Calculated properties

With PBEsol, we obtain for L12 Pt₃Cr in Pm3̄m, cubic a ρ (I ∥ a) at 300 K of 23 μΩ-cm and a resistivity parallel to c at 300 K of 65 μΩ-cm.
With r²SCAN+rVV10, we obtain for trigonal HgSnSe (mercury tin selenide) in P3m1, trigonal a ΔHf of -0.2 eV/atom.